Calculated properties

| Crystal | Symmetry | Theory | Formation energy [eV/atom] |
|---|---|---|---|
| GaNi₂Ti₃ | P4/mmm | DFT-HSE06 | -0.36 |